Computed values

Q: What does r²SCAN give for Cu2AuAl2 (C2/m)?
A: The nearest neighbours (Cu–Al) is 2.55 Å and the nearest neighbours (Au–Al) is 2.67 Å.

Q: What does r2SCAN+rVV10 give for RhAg6Cl12 (R-3)?
A: The nearest neighbours (Rh–Cl) is 2.33 Å and the nearest neighbours (Ag–Cl) is 2.47 Å.

Q: What does r2SCAN+rVV10 give for C13H10ClNO3S (P-1)?
A: The nearest neighbours (H–N) is 1.02 Å, the nearest neighbours (C–H) is 1.08 Å, the nearest neighbours (C–O) is 1.21 Å, the nearest neighbours (C–C) is 1.39 Å, the nearest neighbours (O–S) is 1.43 Å and the nearest neighbours (C–Cl) is 1.73 Å.

Q: What does r²SCAN give for La12Fe6In (Im-3)?
A: The nearest neighbours (Fe–Fe) is 2.23 Å, the nearest neighbours (La–Fe) is 2.90 Å and the nearest neighbours (La–In) is 3.69 Å.

Task: estimate the r2SCAN+rVV10 result for KFr4P4 (Cm).
Answer: nearest neighbours (P–P) 2.18 Å, nearest neighbours (K–P) 3.32 Å and nearest neighbours (Fr–P) 3.59 Å

Task: estimate the r2SCAN+rVV10 result for Ba2CaSe3 (Fddd).
Answer: nearest neighbours (Ca–Se) 3.05 Å and nearest neighbours (Ba–Se) 3.20 Å

Task: estimate the r2SCAN+rVV10 result for Y6CTe5 (C2/m).
Answer: nearest neighbours (Y–C) 2.53 Å and nearest neighbours (Y–Te) 3.04 Å

Q: What does r2SCAN+rVV10 give for SnInAg2S4 (Pmn21)?
A: The nearest neighbours (In–S) is 2.47 Å, the nearest neighbours (Sn–S) is 2.51 Å and the nearest neighbours (Ag–S) is 2.54 Å.

Task: estimate the r2SCAN+rVV10 result for C18H12Cl2MnN6 (P-1).
Answer: nearest neighbours (C–H) 1.08 Å, nearest neighbours (C–N) 1.32 Å, nearest neighbours (Mn–N) 2.15 Å and nearest neighbours (Mn–Cl) 2.32 Å

Q: What does r²SCAN give for Ba2Sr3Ga2 (C2/m)?
A: The nearest neighbours (Sr–Ga) is 3.32 Å and the nearest neighbours (Ba–Ga) is 3.37 Å.

Task: estimate the r2SCAN+rVV10 result for BiK3S3 (P213).
Answer: nearest neighbours (Bi–S) 2.55 Å and nearest neighbours (K–S) 3.12 Å

Task: estimate the r²SCAN result for CoZrSc2 (P4/mmm).
Answer: nearest neighbours (Sc–Co) 2.73 Å and nearest neighbours (Zr–Zr) 3.20 Å